bare Cu(111), C atom (in C2H6N; bonded to 3 H and N; one of 2 alike) of the adsorbed product of the step Ti(NMe2)4 → Ti(NMe2)3* + NMe2*, coverage 1.14 per nm² by RPBE ΔSCF on r²SCAN+rVV10 geometries (remark: not checked against measurements; the product may have lower forms) -> core-level C 1s binding-energy shift (relative to C bonded to 3 H and N in gaseous Ti(NMe2)4, a mean over 8 such atoms, after adding the adsorbate-free surface's work function) -1.00 eV
reaction Ni(CH2CHCH)* → Ni* + CH2CHCH* on Ni-terminated δ-Ni2Si(100) (axes b < a < c) precovered with 8.6 SiCl per nm², 1.05 nm² cell by optB88-vdW//rev-vdW-DF2 (remark: the same calculation in rev-vdW-DF2 missed its lab check on clean surfaces' barriers; the layer rearranges into a lower form than its reference; the surface itself rearranges; the layer rearranges into a higher form than its reference, and a lower one may exist; the layer has a lower arrangement that the search missed; the barrier may be far too high, as the path may not begin at the reactant's lowest pose; the saddle has no imaginary mode on a rigid slab) -> transition-state energy relative to the separately adsorbed products 0.70 eV
aqueous cleavage of the Si-O bond of SiH2(SiH3)-OH (a cluster model of silicon) by acid hydrolysis with H3O⁺, 3 further explicit waters, etchant at 1 mol/L, associative path by LC-ωPBE-D3(BJ)/SMD//B3LYP-D4 (remark: this method missed its lab check; probably too high, as the hydronium must stay beside the bond) -> Gibbs energy of activation at 25 °C taken as the largest increase from the reactants or any preceding minimum 50.6 kJ mol⁻¹, log10 of the Eyring rate constant per bond (s⁻¹) at 25 °C and 1 M etchant 3.9
coherent epitaxial film of Al₀.₂₅Ga₀.₇₅N on the (0001) surface of GaN, Ga atom (bonded to 3 N at 1.97 to 2.10 Å and 1 Ga at 2.67 Å; 1.8 Å from the defect's centre; 6.4 Å into the GaN from the interface at the Ga face (0001) of GaN) at an N vacancy (charge -1; 6.2 Å into the GaN from the interface at the N face (000-1) of GaN) in a stack by HSE06 ΔSCF (remark: atoms' shifts narrowly missed their lab check; one small model of the interface; the alloy is an ordered stand-in) -> ΔBE(Ga 2p) vs. the interior average of defect-free GaN -0.86 eV
4H-SiC, B(C)–Mg(Si), on the hexagonal site of Si and the quasi-cubic site of C, net spin 2 μB at charge +1 and 1 μB at charge 0, in a metastable form at charge +1 by DD-r²SCAN + one-dimensional multiphonon theory with HSE06 coupling (remark: one charge is never the lowest (negative U); from an extrapolated curve; such values missed their lab check badly, and real capture can be far faster) -> direct MPE hole capture cross section at 300 K (initial charge 0) 4.8e-15 cm²
HF attack on a Ge(OH)₃-OSiH₃ cluster representing oxidized SiGe with Ge–O bond rupture in aqueous medium, 2 further explicit waters, etchant at 1 mol/L, associative path by ωB97M-V/SMD//B3LYP-D4 (remark: this method missed its lab check) -> electronic energy of the pre-reaction complex with respect to the separated reactants -36.4 kJ mol⁻¹, relative electronic energy of TS1 (Ge–F formation and H transfer, separated reactants set to zero) -24.5 kJ mol⁻¹, electronic energy of INT1 (adduct) relative to the isolated reactants -42.2 kJ mol⁻¹, electronic energy of the second saddle point (H transfer) relative to the separated-reactant asymptote -41.9 kJ mol⁻¹, ΔE_elec of INT2 (adduct) vs. separated reactants -47.5 kJ mol⁻¹, electronic energy of the germanium–oxygen bond cleavage transition state (TS3) referenced to the infinitely separated reactants -33.2 kJ mol⁻¹
hydrogenated amorphous silicon, with 10% H (modelled as H12Si108), reaction Si-H + H2S → Si-SH + H2 of one molecule with one Si-H bond, at one 1.5 Å bond picked for a low transition state, with the attacked Si bonded to 1 H and 3 Si, and the leaving H to 1 Si, before the molecule comes by r²SCAN+rVV10 (remark: a learned potential made the glass) -> net Bader charge of the silicon atom under attack 0.66 e, Bader charge of the leaving hydrogen -0.64 e
pristine α-Al₂O₃(0001), ordered monolayer of the phosphonic acid C7H9O3P (R-PO(OH)2 → RPO3H* + H*, R = benzyl, H* on a surface anion) by rev-vdW-DF2 (remark: not checked against measurements; a small difference, which magnifies errors; at one density or more, protons moved, so the layer isn't quite the equation's product; at one density or more, the molecules pull a cation off the surface, and may etch it; at one density or more, includes a rearrangement of the surface) -> differential reaction energy per molecule from 3.41 to 5.11 molecules/nm² (negative = favorable) -2.2 eV
surface step CH₂CHCCCHCHC* + O* → CHCHCCCHCHC* + OH* on the (100) face of iridium by rev-vdW-DF2 (remark: not checked against measurements) -> reaction energy for separately adsorbed reactants and products -0.33 eV
SiHCl₃ adsorbed on the Si-terminated (112) surface of tetragonal WSi₂ precovered with Si at 14.5 nm⁻², 1.24 nm² cell by r²SCAN+rVV10//rev-vdW-DF2 (remark: the same calculation in rev-vdW-DF2 missed its lab check on clean surfaces; an adsorbed state may be short-lived; the search may have missed a lower arrangement of the layer) -> surface binding energy of the adsorbate, E_b (negative if bound) -0.43 eV, adsorption energy relative to that on the clean surface (positive = destabilized) -0.02 eV
bixbyite In₂O₃, Ga(In)–V(In), on the In site with 6 O neighbours at a mean 2.19 Å and the In site with 6 O neighbours at a mean 2.19 Å, net spin 0 μB at charge -1 and 1 μB at charge -2, in a metastable form at charge -1 by DD-r²SCAN (remark: a lower electronic state was found; one charge is never the lowest (negative U); one vibration describes it poorly; such barriers missed their lab check, and real ones can be far lower) -> classical electron capture barrier at charge -1 from the configuration coordinate diagram 0.78 eV
amorphous In-Zn oxide (In:Zn = 1:2), Zn atom (with a share of the trapped electrons; neighbours O at 1.87, 2.04 and 2.07 Å; nearest metal Zn at 2.41 Å; 1.91 Å from the defect) at an O vacancy with one H 2.9 Å away (charge -1; as H on metal; the missing O was bonded to 1 In and 3 Zn; the metals nearest to the vacant site are Zn at 1.5 Å, Zn at 1.6 Å, Zn at 1.9 Å, In at 2.7 Å and In at 2.9 Å) by LAK ΔSCF on r²SCAN geometries (remark: not checked against measurements; a learned potential made the glass; metals trap two of the electrons, and in HSE06 such forms are almost never as stable as charge +1; without the cell's charged background, about 0.2 eV higher per unit of positive charge) -> Zn 2p BE shift vs. mean Zn BE of the defect-free film 0.13 eV
substitutional Na on the Nb site in amorphous Ni₆₀Nb₄₀, mean over sites by DFT-r2SCAN (remark: a learned potential made the glass) -> Na Bader charge 0.73 e, QTAIM atomic volume of Na 7.1 Å^3, local magnetic moment of Na 0 μ_B, d_NN of Na 2.65 Å
monoclinic HfO₂, W(Hf)–Oᵢ, charge +1, spin 1/2, about C1 symmetry, nucleus: Hf with 7 O at 2.05 to 2.27 Å, 3.05 Å from the atom with the most spin by PBEsol on HSE06 geometries (remark: this charge is never the stable one) -> Voronoi spin population of the atom -0.006 electrons
amorphous gallium zinc oxide with an atomic Ga:Zn ratio of 2:1, O atom (neighbours Ga at 1.82 Å (which has 4 O), Ga at 1.83 Å (4 O), Zn at 2.02 Å (4 O); 2.28 Å from the defect) at an O vacancy (charge +2; the missing O was bonded to 3 Ga; nearest metals Ga at 2.3 Å, Ga at 2.4 Å, Ga at 2.7 Å, Zn at 2.9 Å and Ga at 3.1 Å) by LAK ΔSCF on r²SCAN geometries (remark: not checked against measurements; a learned potential made the glass; includes a lasting rearrangement of the glass; without the cell's charged background, about 0.2 eV higher per unit of positive charge) -> O 1s BE shift vs. mean O BE of the defect-free film 0.55 eV
zinc-blende AlP [F-43m], interstitial F, charge -1 by DFT-r2SCAN -> radial distance R of the 2 nearest Al atoms from F 2.01 Å, d(F–Al) for the 3rd–4th nearest Al atoms 2.42 Å, minimum fluorine–phosphorus separation r_min 2.74 Å, fluorine–phosphorus separation for the 2nd through 5th closest neighboring phosphorus atoms 2.83 Å, F–P distance (6th nearest P atom) 2.95 Å